wurtzite AlN with B on 8.33% of the cation sites, with the dopants filling whole columns along c, stress-free, Al44B4N48 cell by DFT (r2SCAN) => longitudinal sound speed along c at open circuit 11.24 km/s
layer-ordered wurtzite AlN with Sc on 16.7% of cation sites, filling one basal plane after the next adjacent one, fully relaxed Al40Sc8N48 supercell by r2SCAN+rVV10 => longitudinal sound speed along c at open circuit 10.18 km/s
layer-ordered wurtzite AlN with La on 16.7% of cation sites, filling one basal plane after the next adjacent one, fully relaxed Al40La8N48 supercell by r2SCAN+rVV10 => longitudinal sound speed along c at open circuit 8.45 km/s
wurtzite Al0.75Sc0.25N co-doped with Ca (8.33% of cation sites) and Ti (8.33% of cation sites), stress-free, Al28Sc12Ti4Ca4N48 SQS supercell, one configuration by hybrid DFT (HSE06) => longitudinal sound speed along c at open circuit 8.55 km/s
wurtzite-type GaN with yttrium substituted on 50% of the cation sites, stress-free, Ga24Y24N48 SQS supercell, one configuration by r2SCAN+rVV10 (remark: not checked against measurements) => longitudinal sound speed along c at open circuit 6.17 km/s
wurtzite AlN co-doped with Ca (16.7% of cation sites) and Ti (16.7% of cation sites), (0001) growth plane, +2% biaxial strain, disorder represented by a single quasi-random Al32Ca8Ti8N48 supercell by r2SCAN+rVV10 (remark: not checked against measurements) => longitudinal sound speed along c at open circuit 8.55 km/s
wurtzite GaN with Ca on 33.3% of the cation sites and Ta on 16.7% of the cation sites, stress-free, one quasi-random Ga24Ca16Ta8N48 cell by r2SCAN+rVV10 (remark: not checked against measurements) => longitudinal sound speed along c at open circuit 4.38 km/s
wurtzite Al0.67Sc0.33N with substitutional Ca (2.08% of cations) and substitutional O (2.08% of anions), stress-free, Al31Sc16CaN47O SQS supercell, one configuration by DFT (LDA) => longitudinal sound speed along c at open circuit 8.45 km/s